Calculated properties

crystal & space group & functional & remark & energy of mixing from SnHgS2 and SnPbS2 in the P-3m1 structure [meV/atom] \\
\hline
Sn3Hg2PbS6 & P-31m & PBEsol & doubtful: the cell and its end members may not have kept one structure & 27.96 \\